Calculated properties

Al6S7 (P21/m) was studied in r2SCAN, where its energy of formation equals -0.9 eV/atom.